Computed values

Compound; Symmetry; Case; Method; Result
Ru2 Si2 Y1 (001); I4/mmm, no. 139; -; learned potential, on a structure that it relaxed and DFT didn't; CO adsorption energy E_ads by machine-learned force field (MLFF-optimised geometry, not re-optimised with DFT) -0.57 eV
Cu6 Pd1 (10-17); R-3m, no. 166; -; the study of adsorption in HSE06+D4 (starting from r2SCAN's structures); "ΔE_ads of H (HSE06-D4) -0.40 eV; HSE06-D4 adsorption energy of CO -1.42 eV; HSE06-D4 adsorption energy of H relative to that of CO 1.02 eV"
Bi2 Ni1 Rh1; P-3m1, no. 164; -; r2SCAN; "specific surface energy of the easiest face in its most favourable termination 0.44 J/m²; work function ϕ of the energetically favoured termination of the easiest-to-form crystal face 4.15 eV"
B1 Cl1 Gd4 O7; P21/c, no. 14; -; r2SCAN+U, at the ground state's structure; estimated depth of the Ce³⁺ 5d level below the conduction band edge 0.54 eV
Cu1 Na2 Se4 Ta1; C2/c, no. 15; -; a fit to the RPA's screening (on r2SCAN's bands); range-separation parameter μ 1.15 Å⁻¹
Mg1 O4 P1 Rb1; Pnma, no. 62; -; r2SCAN; cell volume per atom 16 Å³/atom
LaS3; Cmcm; -; r2SCAN+D4; "density ρ 4.41 g cm⁻³; energy relative to competing phases 312 meV per atom; Fermi-level density of states 0.18 per eV per atom"
Nb1 O4 Sn1; Cm, no. 8; Ag_i center; r2SCAN, against HSE06's band edges; trap depth of the deepest defect level, relative to the nearest band edge 0.86 eV
Pd5 Si1 Zr1; P4/mmm, no. 123; -; r2SCAN; net magnetization 0.0 μB per atom
S2 Si1 Sr2 Te2; P21/m, no. 11; anion: S; r2SCAN+rVV10; hydrolysis energy (forming H2S) -1.37 eV per H₂O
Bi4 Rb1 Se7; C2/m, no. 12; -; HSE06; calculated VBM–CBM gap 1.4 eV
Cd1 Sb2 Se4; C2/m, no. 12; -; HSE06; calculated VBM–CBM gap 1.4 eV